Computed values

Ge:In (Fd-3m, 3.12 at.% substitutional, N_In = 1.4×10²¹ cm⁻³), neutral dopants in a periodic supercell, lattice constants fixed at the undoped r2SCAN values, -43m site symmetry | r2SCAN meta-GGA (remark: not checked against measurements) | average In nearest-neighbor distance 2.562 Å | displacement of the In atom from its ideal lattice site 0.00 Å | mean NN distance dNN of the replaced atom (undoped host) 2.458 Å
indium-doped 4H-SiC (P6_3mc) containing 1.3×10²¹ cm⁻³ of substitutional In_Si (2.78% of that sublattice), periodic array of neutral dopants, site beside 4 C (hexagonal), at the undoped r2SCAN lattice, site symmetry 3m | r2SCAN meta-GGA (remark: not checked against measurements; another form is close in energy, and other methods may prefer it) | average In nearest-neighbor distance 2.121 Å | shortest In nearest-neighbor distance 2.105 Å | largest first-shell In–neighbor separation 2.127 Å | displacement of the In atom from its ideal lattice site 0.02 Å | total magnetic moment per dopant 0.74 μ_B | mean NN distance dNN of the replaced atom (undoped host) 1.888 Å